Simulation summary

low-density a-InGaZnO₄ (ρ = 5.53 g/cm³), O atom (neighbours Ga at 1.85 Å (which has 4 O), Ga at 1.87 Å (4 O), In at 2.21 Å (5 O); 2.94 Å from the defect) at an O vacancy (charge 0; the missing O was bonded to 2 In and 1 Ga; nearest metals Ga at 1.8 Å, In at 1.8 Å, In at 2.7 Å, Ga at 2.9 Å and Zn at 3.3 Å); HSE06 ΔSCF on r2SCAN geometries (remark: not checked against measurements; a learned potential made the glass); O 1s BE shift vs. mean O BE of the defect-free film: 0.19 eV